Calculated properties

At the TM level, Mo4Ti2W2Se15S in No. 1 shows a density of states N(E) averaged over approximately E_F ± 0.4 eV of 0.362 states/eV per atom.
According to PBEsol, a Re substitutional on W in D019 Co3W (1 out of 6) has a density of states N(E) averaged over approximately E_F ± 0.4 eV of 0.868 states/eV per atom, a DOS spin polarization near E_F of -2.30 %, a net spin magnetic moment per cell of 4.378 μ_B and a maximum local spin moment of 0.303 μ_B.
At the PBEsol level, a neutral Pt monovacancy in BaPt2Au3 intermetallic in No. 191 (36 atoms per supercell) shows a density of states N(E) averaged over approximately E_F ± 0.4 eV of 0.416 states/eV per atom.
According to vdW-DF-C09, an Ag substitutional on Cu (8-fold site) in YCu3Ga2 intermetallic in No. 65 (1 out of 18) has a density of states N(E) averaged over approximately E_F ± 0.4 eV of 0.371 states/eV per atom.